Simulation summary

formula; symmetry; functional; result
La7PN5; Cmcm, #63; r²SCAN; "second-order elastic constant C44 44.1 GPa; second-order elastic constant C55 52.8 GPa; second-order elastic constant C66 54.2 GPa"
La2SnO2S3; Pnma, #62; r²SCAN; "second-order elastic constant C44 32.9 GPa; second-order elastic constant C55 34.6 GPa; second-order elastic constant C66 37.7 GPa"
AgAu2; Cmcm, #63; r²SCAN; "second-order elastic constant C11 155 GPa; second-order elastic constant C12 126 GPa; second-order elastic constant C13 124 GPa; second-order elastic constant C22 155 GPa; second-order elastic constant C23 126 GPa; second-order elastic constant C33 157 GPa"
CoV3(PO4)4; P1, #1; r2SCAN+U; "second-order elastic constant C44 58.5 GPa; second-order elastic constant C55 44.2 GPa; second-order elastic constant C66 43.3 GPa; second-order elastic constant C14 0.1 GPa; second-order elastic constant C15 3.4 GPa; second-order elastic constant C16 1.0 GPa"